Computed values

Calculations on the gas-phase dissociation CoFCl(tmeda) → CoF(tmeda) + Cl (tmeda: tetramethylethylenediamine) with r²SCAN-D4//ωB97X-D3(BJ) (remark: not checked against measurements) yield a bond dissociation energy at 0 K of 4.43 eV.
Calculations on the gas-phase dissociation TePhCl → TeCl + Ph with ωB97M-V//ωB97X-D3(BJ) (remark: not checked against measurements) yield a bond dissociation energy at 0 K of 2.68 eV.
Calculations on bond scission in a free Co(SiCl3)(CO) molecule to form Co(SiCl3) and CO with CCSD(T)//ωB97X-D3(BJ) (remark: not checked against measurements) yield a bond dissociation energy at 0 K of 1.51 eV.
With CCSD(T)//ωB97X-D3(BJ), we obtain for the gas-phase dissociation ZnMe(NC4H8) → Zn(NC4H8) + CH3 (ligand: pyrrolidino) (remark: not checked against measurements) a bond dissociation energy at 0 K of 3.31 eV.
With ωB97M-V//ωB97X-D3(BJ), we obtain for the gas-phase dissociation CoEt(CO)4 → CoEt(CO)3 + CO (remark: not checked against measurements) a bond dissociation energy at 0 K of 0.85 eV.
With B2GP-PLYP-D3(BJ)//ωB97X-D3(BJ), we obtain for the gas-phase dissociation SbH(NEtMe)2 → SbH(NEtMe) + NEtMe (remark: not checked against measurements) a bond dissociation energy at 0 K of 2.16 eV.
Calculations on the gas-phase dissociation AsCl2(hmds) → AsCl(hmds) + Cl (hmds: bis(trimethylsilyl)amido) with PBE0-D3(BJ)//ωB97X-D3(BJ) (remark: not checked against measurements) yield a bond dissociation energy at 0 K of 3.22 eV.
With r²SCAN-D4//ωB97X-D3(BJ), we obtain for the gas-phase dissociation Fe(C6H6)(C4H6) → Fe(C6H6) + 1,3-C4H6 (ligand: butadiene) (remark: not checked against measurements; the double hybrid and the other functionals disagree) a bond dissociation energy at 0 K of 2.73 eV.
With CCSD(T)//ωB97X-D3(BJ), we obtain for the gas-phase dissociation BMe2(tBu) → BMe2 + tBu (remark: not checked against measurements) a bond dissociation energy at 0 K of 4.04 eV.
Calculations on the gas-phase dissociation SeCl(OtBu) → Se(OtBu) + Cl with ωB97M-V//ωB97X-D3(BJ) (remark: not checked against measurements) yield a bond dissociation energy at 0 K of 2.63 eV.
With r²SCAN-D4//ωB97X-D3(BJ), we obtain for the gas-phase dissociation YCl3(PMe3) → YCl2(PMe3) + Cl (remark: not checked against measurements) a bond dissociation energy at 0 K of 5.75 eV.
Calculations on WCl5·py(g) → WCl5(g) + py(g) (py: pyridine) with B2GP-PLYP-D3(BJ)//ωB97X-D3(BJ) (remark: not checked against measurements) yield a bond dissociation energy at 0 K of 1.45 eV.
With CCSD(T)//ωB97X-D3(BJ), we obtain for the gas-phase dissociation PhCF3 → C7H4F3 (SMILES FC(F)(F)c1[c]cccc1) + H (parent molecule: trifluoromethylbenzene) (remark: not checked against measurements) a bond dissociation energy at 0 K of 4.86 eV.
With PBE0-D3(BJ)//ωB97X-D3(BJ), we obtain for the gas-phase dissociation MgH(NEt2) → MgH + NEt2 (remark: not checked against measurements) a bond dissociation energy at 0 K of 2.85 eV.
Calculations on the gas-phase dissociation Sc(NEtMe)2(OH) → Sc(NEtMe)(OH) + NEtMe with B2GP-PLYP-D3(BJ)//ωB97X-D3(BJ) (remark: not checked against measurements) yield a bond dissociation energy at 0 K of 3.78 eV.
With B2GP-PLYP-D3(BJ)//ωB97X-D3(BJ), we obtain for the gas-phase dissociation SbCl2(NEtMe) → SbCl2 + NEtMe (remark: not checked against measurements) a bond dissociation energy at 0 K of 2.43 eV.
With CCSD(T)//ωB97X-D3(BJ), we obtain for bond scission in a free Co(SiH3)(CO)3 molecule to form Co(SiH3)(CO)2 and CO (remark: not checked against measurements; some of this molecule's thresholds have a large triples correction; a ground state's spin is unsure) a bond dissociation energy at 0 K of 2.22 eV.
With PBE0-D3(BJ)//ωB97X-D3(BJ), we obtain for the gas-phase dissociation IrCp(vtms)(CO) → IrCp(CO) + SiMe3(vinyl) (vtms: vinyltrimethylsilane) (remark: not checked against measurements; a ground state's spin is unsure) a bond dissociation energy at 0 K of 2.80 eV.
Calculations on the gas-phase dissociation BMe2(NEt2) → BMe(NEt2) + CH3 with CCSD(T)//ωB97X-D3(BJ) (remark: not checked against measurements) yield a bond dissociation energy at 0 K of 4.35 eV.
Calculations on the gas-phase dissociation TiCl3(Me-amd) → TiCl2(Me-amd) + Cl (Me-amd: N,N'-dimethylacetamidinato) with B2GP-PLYP-D3(BJ)//ωB97X-D3(BJ) (remark: not checked against measurements) yield a bond dissociation energy at 0 K of 3.55 eV.
With CCSD(T)//ωB97X-D3(BJ), we obtain for the gas-phase dissociation AlCl2(OPh) → AlCl(OPh) + Cl (remark: not checked against measurements) a bond dissociation energy at 0 K of 5.02 eV.
Calculations on the gas-phase dissociation Nb(O)H(OiPr)2 → NbO(OiPr)2 + H with B2GP-PLYP-D3(BJ)//ωB97X-D3(BJ) (remark: not checked against measurements) yield a bond dissociation energy at 0 K of 3.14 eV.
With PBE0-D3(BJ)//ωB97X-D3(BJ), we obtain for the gas-phase dissociation Mn(EtCp)(OH) → Mn(EtCp) + OH (remark: not checked against measurements) a bond dissociation energy at 0 K of 4.06 eV.
With CCSD(T)//ωB97X-D3(BJ), we obtain for the gas-phase dissociation MoCpMe2 → MoMe2 + Cp (remark: not checked against measurements; a ground state's spin is unsure) a bond dissociation energy at 0 K of 3.47 eV.
With ωB97M-V//ωB97X-D3(BJ), we obtain for the gas-phase dissociation Mg(OH)(Me-amd) → Mg(Me-amd) + OH (Me-amd: N,N'-dimethylacetamidinato) (remark: not checked against measurements) a bond dissociation energy at 0 K of 4.97 eV.
With PBE0-D3(BJ)//ωB97X-D3(BJ), we obtain for the gas-phase dissociation Mo(C2Me2)(CO)5 → Mo(CO)5 + MeC≡CMe (C2Me2: 2-butyne) (remark: not checked against measurements) a bond dissociation energy at 0 K of 1.10 eV.
Calculations on the gas-phase dissociation SeH(hmds) → Se(hmds) + H (hmds: bis(trimethylsilyl)amido) with r²SCAN-D4//ωB97X-D3(BJ) (remark: not checked against measurements) yield a bond dissociation energy at 0 K of 2.73 eV.
With ωB97M-V//ωB97X-D3(BJ), we obtain for the gas-phase dissociation IrCp(NCMe) → Ir(NCMe) + Cp (NCMe: acetonitrile) (remark: not checked against measurements) a bond dissociation energy at 0 K of 4.67 eV.
With B2GP-PLYP-D3(BJ)//ωB97X-D3(BJ), we obtain for the gas-phase dissociation Cr(CO)4(NMe3) → Cr(CO)4 + NMe3 (remark: not checked against measurements) a bond dissociation energy at 0 K of 1.85 eV.
Calculations on the gas-phase dissociation Nb(iPr)Cl4 → Nb(iPr)Cl3 + Cl with B2GP-PLYP-D3(BJ)//ωB97X-D3(BJ) (remark: not checked against measurements) yield a bond dissociation energy at 0 K of 3.26 eV.
With r²SCAN-D4//ωB97X-D3(BJ), we obtain for the gas-phase dissociation CoCp(CO)(SMe2) → Co(CO)(SMe2) + Cp (remark: not checked against measurements; the double hybrid and the other functionals disagree; a ground state's spin is unsure) a bond dissociation energy at 0 K of 3.38 eV.
With PBE0-D3(BJ)//ωB97X-D3(BJ), we obtain for the gas-phase dissociation Co(vtms)(CO)2(NO) → Co(vtms)(CO)(NO) + CO (vtms: vinyltrimethylsilane) (remark: not checked against measurements) a bond dissociation energy at 0 K of 1.01 eV.